Calculated properties

## monoclinic Ga3P4 (space group Cm)
r2SCAN+rVV10 results
E_compound − E_competing phases: 40 meV atom⁻¹

## La2PNSe4 (space group P21)
r2SCAN+rVV10 results
E_compound − E_competing phases: 102 meV atom⁻¹
atomisation energy per atom: 4.97 eV/atom

## cubic Mn12RuSn3 (space group Im-3m)
r²SCAN results
E_compound − E_competing phases: 15 meV atom⁻¹
D(E_F): 0.50 per eV per atom

## triclinic sodium tetratungstate (space group P-1)
r²SCAN results
E_compound − E_competing phases: 76 meV atom⁻¹

## monoclinic BiRuF7 (space group P2_1/c)
r2SCAN+rVV10 results
E_compound − E_competing phases: -8 meV atom⁻¹

## monoclinic Fe12V5O26(PO4) (space group C2)
r2SCAN+U results
E_compound − E_competing phases: 45 meV atom⁻¹

## monoclinic SrNdCrRuO6 (space group P2_1)
r²SCAN results
E_compound − E_competing phases: 26 meV atom⁻¹

## tetragonal Y2ScNi2Bi5 (space group P-4m2)
r2SCAN+rVV10 results
E_compound − E_competing phases: 25 meV atom⁻¹
D(E_F): 0.36 per eV per atom